When the (001) face of MgRuO₄ (magnesium ruthenium oxide) (space group P2₁/c) (5.0 Å thick film) is calculated with hybrid DFT (HSE06) (remark: doubtful: this k-mesh is coarse for a metal), the ionization potential (IP) is 6.52 eV.

We ran DFT (r2SCAN) on a Co dopant on a Ni site (Co_Ni) in Fe₂PtNiN (iron platinum nickel nitride) (space group P4/mmm) (sublattice concentration 1/6) and found that its substitution energy is 0.03 eV.

When a neutral Ni-site vacancy (V_Ni) in NbNiSn intermetallic (space group F4̄3m) (24-atom host supercell) is calculated with MS1, the density of states within about 0.4 eV of the Fermi energy is 0.653 states/eV per atom.

We ran WC on MgCdGe (magnesium cadmium germanide) (space group F4̄3m) and found that its calculated E_g is 0.00 eV.

We ran DFT (PBEsol) on B₂AsP (space group Pmc2₁) and found that its atomic volume is 12.5 Å3/atom.

When a Hg dopant on an Ag site (Hg_Ag) in Rb₂AgBr₃ (rubidium silver bromide) (space group Pnma) (sublattice concentration 1/8) is calculated with r2SCAN+rVV10 (remark: doubtful: it includes the strain energy of another functional's geometry), the substitution energy is 0.94 eV.

When a Na dopant on a Zr site (Na_Zr) in Be₁₇Zr₂ intermetallic (space group R3̄m) (sublattice concentration 1/4) is calculated with r2SCAN+rVV10, the substitution energy is 4.10 eV.

When a neutral Se-site vacancy (V_Se) (site 3 of 3) in Zn₃HgSe₃Te (space group P3m1) (32-atom host supercell) is calculated with DFT (r2SCAN), the calculated E_LUMO − E_HOMO is 0.116 eV.

We ran r2SCAN+D3(BJ) on neutral interstitial As (Asᵢ) in InAl₅As₆ (indium aluminum arsenide) (space group C2) (48-atom host supercell) and found that its M_tot per cell is 1 μ_B and its highest spin magnetic moment among all atomic sites is 0.190 μ_B.

We ran SevenNet-l3i5 (machine-learned potential) on ScZrTaO6 (space group P42nm) and found that its formation enthalpy is -3.21 eV per atom.

When the (001) face of ZrIn₂ intermetallic (space group I4₁/amd) (20.3 Å thick film) is calculated with DFT (LDA), the vacuum work function is 4.07 eV.

When an In dopant on a Ti site (In_Ti) in A15 AuTi₃ (sublattice concentration 1/24) is calculated with DFT (r2SCAN), the substitution energy is 0.67 eV.

When a (001) surface slab of CoNi intermetallic (film thickness ca. 8 Å, Miller–Bravais indices {10-11} in the underlying hexagonal lattice) is calculated with HLE17, the density of states within about 0.2 eV of the Fermi energy is 0.941 states/eV per atom, the DOS spin polarization near E_F is -74.89 % and the highest spin magnetic moment among all atomic sites is 1.816 μ_B.

When K substituting for Ag in AgBS2 (space group R3c) (1 in 6) is calculated with mBEEF, the calculated widest DOS gap near the Fermi level E_F is 2.255 eV and the calculated E_LUMO − E_HOMO is 2.255 eV.

When the (101̄0) face of Fe₂Co intermetallic (space group P3̄m1) (3.4 Å thick film) is calculated with hybrid DFT (HSE06), the magnetic moment per atom is 2.74 Bohr magnetons per atom.

We ran PET-OMAD-S (machine-learned potential) on LiSbS (space group P2₁/m) and found that its lowest optical phonon frequency at Γ (imaginary shown as negative) is 36.12 1/cm.

When a P dopant on a S site (P_S) in TaCs₂SI₅ (space group I4mm) (sublattice concentration 1/4) is calculated with DFT (PBEsol), the M_tot per cell is 1 μ_B and the highest spin magnetic moment among all atomic sites is 0.132 μ_B.

We ran HSE12s on the (001) face of Nb₄CrN₅ (niobium chromium nitride) (space group I4/m) (8.6 Å thick film) and found that its highest spin magnetic moment among all atomic sites is 3.353 μ_B.

We ran DFT (r2SCAN) on the (110) face of YScAgZn intermetallic (space group F4̄3m) (9.8 Å thick film) and found that its calculated E_g is 0.00 eV.

We ran DFT (r2SCAN) on the (001) face of Sc₃SiSe (space group P2₁/m) (15.1 Å thick film) and found that its mean NN distance is 2.726 angstrom, its film thickness t from the outermost nuclear positions is 13.25 angstrom and its smallest interatomic separation is 2.658 angstrom.

When a Ti dopant on a Nb site (Ti_Nb) (next to 8 Mo and 6 Nb) in Nb₄Mo₅ intermetallic (space group P3̄m1) (sublattice concentration 1/16) is calculated with DFT (r2SCAN), the substitution energy is -0.01 eV.

When a Zn dopant on a Ga site (Zn_Ga) in Sc₂GaAlN₄ (scandium gallium aluminum nitride) (space group Pm) (sublattice concentration 1/4) is calculated with r2SCAN+rVV10, the M_tot per cell is 1 μ_B and the highest spin magnetic moment among all atomic sites is 0.533 μ_B.

When an As dopant on a P site (As_P) in BaCu₂P₄ (barium copper phosphide) (space group Fddd) (sublattice concentration 1/24) is calculated with hybrid DFT (HSE06), the density of states within about 0.4 eV of the Fermi energy is 0.061 states/eV per atom.

When NbTi5C6 (space group P2/m) is calculated with DFT (PBEsol), the density of states within about 0.4 eV of the Fermi energy is 0.220 states/eV per atom.